RuV2N (space group P6_3/mmc) | DFT (r2SCAN) | lowest principal value of ρe-ph at 300 K from r2SCAN with any correction for spin-orbit interaction 27.05 μΩ-cm
GaSc2Ge (space group Amm2) | DFT (r2SCAN) | lowest principal value of ρe-ph at 300 K from r2SCAN with any correction for spin-orbit interaction 15.20 μΩ-cm
ZrSc2N3 (space group C2/m), spin-orbit: if heavy | DFT (r2SCAN) | lowest principal value of ρe-ph at 300 K from r2SCAN with any correction for spin-orbit interaction 10.97 μΩ-cm | resistivity anisotropy ρ_max/ρ_min (r2SCAN, with any spin-orbit correction) 1.03 | ρph(77 K) from Ziman's resistivity formula 0.41 μΩ-cm | phonon-limited TCR at 300 K (r2SCAN, including any SOC correction) 0.513 % per K | electron transport relaxation time τtr at 300 K (Drude model, r2SCAN, incl. any SOC correction) 13.9 fs | Drude plasma energy at the r2SCAN level, with any correction for the spin-orbit interaction 5.63 eV
NbTiC2 (space group R-3m) | DFT (r2SCAN) | lowest principal value of ρe-ph at 300 K from r2SCAN with any correction for spin-orbit interaction 18.05 μΩ-cm
Zr2MoIn (space group P4/mmm) | DFT (r2SCAN) | lowest principal value of ρe-ph at 300 K from r2SCAN with any correction for spin-orbit interaction 30.25 μΩ-cm
cubic dititanium carbide | DFT (r2SCAN) | lowest principal value of ρe-ph at 300 K from r2SCAN with any correction for spin-orbit interaction 27.22 μΩ-cm
Nb9Mo7 (space group Pm-3m) | DFT (r2SCAN) | lowest principal value of ρe-ph at 300 K from r2SCAN with any correction for spin-orbit interaction 5.67 μΩ-cm
titanium silicocarbide MAX phase | DFT (r2SCAN) | lowest principal value of ρe-ph at 300 K from r2SCAN with any correction for spin-orbit interaction 17.21 μΩ-cm
Rh7Sc4As6 (space group Im-3m) | DFT (r2SCAN) | lowest principal value of ρe-ph at 300 K from r2SCAN with any correction for spin-orbit interaction 62.72 μΩ-cm